Simulation summary

At the rev-vdW-DF2 level, the reaction SiF* + H* → HF* + Si* on Si-terminated C54-TiSi2(111) (remark: a lower path, on which other bonds change too, may exist) shows a length of the breaking F-Si bond in the transition state of 2.01 Å, a length of the forming F-H bond in the transition state of 1.14 Å, a transition-state imaginary-mode wavenumber with immobile slab atoms, sign dropped of 653 cm-1, a net QTAIM charge on the adsorbate in the transition state of -0.08 e and a zero-point vibrational energy correction to the forward reaction barrier of -0.09 eV.